Calculated properties

Crystal  Space group  Method  Bulk modulus [GPa]
Pt₃Ge  #12  r²SCAN  211
MoMn₂P₁₂  #15  r²SCAN+rVV10  153
RaFe2(PO4)2  P21/c  r²SCAN+U  76
CaNi3ZnAl  P-62m  r²SCAN  115